Simulation summary

At the r²SCAN level, an O atom (bonded to 3 In and 1 Zn; 3.78 Å from the defect) at an O vacancy (charge 0; the missing O was bonded to 2 In and 1 Zn; nearest metals In at 1.2 Å, In at 2.1 Å, Zn at 2.2 Å, Zn at 3.1 Å and In at 3.4 Å) in amorphous ternary oxide containing indium and zinc in a mole ratio of 5 to 1 (remark: not checked against measurements; a learned potential made the glass; with the core hole its sign may differ) shows an O 1s binding energy shift in the initial-state approximation, relative to the O mean in the pristine film of -0.10 eV and an initial-state O 1s core-level binding energy shift relative to the same atom in the defect-free structure of 0.06 eV.

At the r²SCAN level, an O atom (bonded to 2 In and 2 Zn; 3.40 Å from the defect) at interstitial H (charge -1; as a hydroxyl; nearest metals Zn at 2.5 Å, In at 2.8 Å, Zn at 2.9 Å, Zn at 3.1 Å and In at 3.1 Å) in amorphous ternary oxide containing indium and zinc in a mole ratio of 1 to 2 (remark: not checked against measurements; a learned potential made the glass; it may ionize in a larger cell; metals trap two of the electrons, and in HSE06 such forms are almost never as stable as charge +1; without the cell's charged background, about 0.2 eV higher per unit of positive charge; with the core hole its sign may differ) shows an O 1s binding energy shift in the initial-state approximation, relative to the O mean in the pristine film of -0.02 eV and an initial-state O 1s core-level binding energy shift relative to the same atom in the defect-free structure of 0.04 eV.

At the r²SCAN level, an O atom (bonded to 1 Ga and 3 Zn; 2.51 Å from the defect) at interstitial H (charge -1; as H on metal; nearest metals Zn at 1.6 Å, Zn at 1.8 Å, Zn at 3.0 Å, Zn at 3.0 Å and Zn at 3.2 Å) in amorphous ternary oxide containing gallium and zinc in a mole ratio of 1 to 5 (remark: not checked against measurements; a learned potential made the glass; usually not the lowest form at this charge; without the cell's charged background, about 0.2 eV higher per unit of positive charge; with the core hole its sign may differ) shows an O 1s binding energy shift in the initial-state approximation, relative to the O mean in the pristine film of -0.40 eV and an initial-state O 1s core-level binding energy shift relative to the same atom in the defect-free structure of -0.35 eV.

According to r²SCAN, an O atom (bonded to 3 Ga; 3.55 Å from the defect) at an O vacancy holding two H (charge 0; as two H on metals; the missing O was bonded to 3 Ga and 1 Zn; nearest metals Ga at 1.7 Å, Ga at 2.0 Å, Ga at 2.4 Å, Zn at 2.7 Å and Ga at 3.5 Å) in amorphous InGaZnO_x (In/Ga/Zn molar ratio 1/4/1) (remark: not checked against measurements; a learned potential made the glass; with the core hole its sign may differ) has an O 1s binding energy shift in the initial-state approximation, relative to the O mean in the pristine film of 0.23 eV and an initial-state O 1s core-level binding energy shift relative to the same atom in the defect-free structure of -0.25 eV.

At the r²SCAN level, an O atom (bonded to 4 In; 3.48 Å from the defect) at an O vacancy holding one H (charge +1; as H on metal; the missing O was bonded to 2 In and 2 Zn; nearest metals Zn at 2.2 Å, Zn at 2.3 Å, In at 2.3 Å, In at 2.6 Å and In at 3.0 Å) in amorphous ternary oxide containing indium and zinc in a mole ratio of 2 to 1 (remark: not checked against measurements; a learned potential made the glass; without the cell's charged background, about 0.2 eV higher per unit of positive charge; with the core hole its sign may differ) shows an O 1s binding energy shift in the initial-state approximation, relative to the O mean in the pristine film of -0.21 eV and an initial-state O 1s core-level binding energy shift relative to the same atom in the defect-free structure of 0.00 eV.

At the r²SCAN level, an O atom (neighbours Ga at 1.88 Å (which has 3 O), Ga at 1.92 Å (5 O), Ga at 1.93 Å (5 O); 2.91 Å from the defect) at an O vacancy with one H 2.8 Å away (charge -1; as H on metal; the missing O was bonded to 3 Ga; the metals nearest to the vacant site are Ga at 1.5 Å, Ga at 1.7 Å, Ga at 2.2 Å, Ga at 3.2 Å and Ga at 3.3 Å) in amorphous ternary oxide containing indium and gallium in a mole ratio of 1 to 5 (remark: not checked against measurements; a learned potential made the glass; metals trap two of the electrons, and in HSE06 such forms are almost never as stable as charge +1; without the cell's charged background, about 0.2 eV higher per unit of positive charge; with the core hole its sign may differ) shows an O 1s binding energy shift in the initial-state approximation, relative to the O mean in the pristine film of -0.54 eV and an initial-state O 1s core-level binding energy shift relative to the same atom in the defect-free structure of -0.81 eV.

At the r²SCAN level, an O atom (bonded to 2 In and 1 Ga; 3.24 Å from the defect) at an O vacancy (charge +2; the missing O was bonded to 1 In and 3 Ga; nearest metals Ga at 1.8 Å, Ga at 2.3 Å, In at 2.8 Å, Ga at 3.2 Å and Ga at 3.5 Å) in amorphous In-Ga oxide (In:Ga = 1:2) (remark: not checked against measurements; a learned potential made the glass; without the cell's charged background, about 0.2 eV higher per unit of positive charge; with the core hole its sign may differ) shows an O 1s binding energy shift in the initial-state approximation, relative to the O mean in the pristine film of -0.29 eV and an initial-state O 1s core-level binding energy shift relative to the same atom in the defect-free structure of -0.17 eV.

At the r²SCAN level, an O atom (bonded to 3 Ga; 3.88 Å from the defect) at an O vacancy holding one H (charge +1; as H on metal; the missing O was bonded to 3 Ga; nearest metals Ga at 1.7 Å, Ga at 2.7 Å, Ga at 2.8 Å, Ga at 3.1 Å and Ga at 3.4 Å) in amorphous Ga-Zn oxide (Ga:Zn = 5:1) (remark: not checked against measurements; a learned potential made the glass; without the cell's charged background, about 0.2 eV higher per unit of positive charge; with the core hole its sign may differ) shows an O 1s binding energy shift in the initial-state approximation, relative to the O mean in the pristine film of -0.06 eV and an initial-state O 1s core-level binding energy shift relative to the same atom in the defect-free structure of -0.14 eV.

At the r²SCAN level, an O atom (bonded to 2 In and 1 Ga; 3.64 Å from the defect) at interstitial H (charge +1; as a hydroxyl; nearest metals In at 2.5 Å, Ga at 2.6 Å, In at 2.6 Å, Ga at 2.8 Å and In at 2.8 Å) in amorphous In-Ga oxide (In:Ga = 2:1) (remark: not checked against measurements; a learned potential made the glass; without the cell's charged background, about 0.2 eV higher per unit of positive charge; with the core hole its sign may differ) shows an O 1s binding energy shift in the initial-state approximation, relative to the O mean in the pristine film of -0.45 eV and an initial-state O 1s core-level binding energy shift relative to the same atom in the defect-free structure of 0.16 eV.

At the r²SCAN level, an O atom (bonded to 4 Zn; 3.97 Å from the defect) at interstitial H (charge +1; as a hydroxyl; nearest metals Zn at 2.3 Å, Zn at 2.4 Å, Zn at 2.5 Å, Zn at 2.8 Å and In at 3.3 Å) in amorphous ternary oxide containing indium and zinc in a mole ratio of 1 to 3 (remark: not checked against measurements; a learned potential made the glass; includes a lasting rearrangement of the glass; without the cell's charged background, about 0.2 eV higher per unit of positive charge; with the core hole its sign may differ) shows an O 1s binding energy shift in the initial-state approximation, relative to the O mean in the pristine film of -0.13 eV and an initial-state O 1s core-level binding energy shift relative to the same atom in the defect-free structure of 0.04 eV.

At the r²SCAN level, an O atom (bonded to 2 Ga and 1 Zn; 3.51 Å from the defect) at an O vacancy (charge 0; the missing O was bonded to 2 Ga and 1 Zn; nearest metals Ga at 1.5 Å, Zn at 1.8 Å, In at 2.5 Å, Ga at 3.0 Å and Zn at 3.2 Å) in amorphous InGaZnO_x (In/Ga/Zn molar ratio 2/3/1) (remark: not checked against measurements; a learned potential made the glass; with the core hole its sign may differ) shows an O 1s binding energy shift in the initial-state approximation, relative to the O mean in the pristine film of 0.02 eV and an initial-state O 1s core-level binding energy shift relative to the same atom in the defect-free structure of -0.09 eV.